Computed values

Crystal  Case  Functional  Remark  log10 of net reaction events per site per second at 150 °C, disregarding competing reactions  log10 of net reaction events per site per second at 250 °C, disregarding competing reactions  log10 of net reaction events per site per second at 350 °C, disregarding competing reactions
amorphous SiO2 with 4.1 OH/nm²  reaction O-H* + Hf(OiPr)4 → O-Hf(OiPr)3* + iPrOH (Hf(OiPr)4 = tetraisopropoxohafnium) at a full inhibitor layer of (dimethylamino)trimethylsilane (bound by SiMe3(NMe2) + H* → SiC3H9* + C2H7N; 2.8 per nm²), less one molecule per cell,, 1.45 nm² cell, gas at 10 Pa  transition-state theory on ωB97M-V//r2SCAN+rVV10  not checked against measurements; crowded by its periodic images; from a constrained structure, not a true saddle; one patch of a glass that a learned potential made; the slab has a lower form; with estimated vibrations  4.1  3.1  1.9